## freestanding Hf0.5Zr0.5O2 membrane with (010) faces and 6 cation layers, derived from the centrosymmetric Pbcn polymorph, Miller indices referred to a 4.9 × 5.7 × 5.2 Å cell, alternating Hf and Zr planes, 2 H2O adsorbed per 26 Å² cell on each surface
one-shot HSE06 on r2SCAN+rVV10 orbitals and geometries results
remark: not checked against measurements; it may have no barrier to the lower form; sensitive to the arrangement of H; only metastable; the k-mesh can miss a band edge
IE (higher-E_vac face): 7.44 eV
E_vac − E_VBM at the surface with the lower E_vac: 6.86 eV
EEA on the high-vacuum-level side of the film: 1.35 eV
depth of the conduction band minimum below the lower of the two surface vacuum levels: 0.77 eV
calculated Eg (counting any surface states): 6.1 eV

## substrate-free HfO2 film with a thickness of 8 cation layers, cut parallel to the (011) plane of the polar Pca21 crystal, P ∥ c, 5 H2O(ads) per face, 37 Å² cell
r2SCAN+rVV10 results
remark: the same calculation in HSE06 missed its lab check; some molecules are loosely bound and turn easily; sensitive to the arrangement of H; the k-mesh can miss a band edge
E_vac − E_VBM(bulk) at the positive polar surface: 5.01 eV
ionisation energy from the bulk band edge (polarisation's negative face): 7.51 eV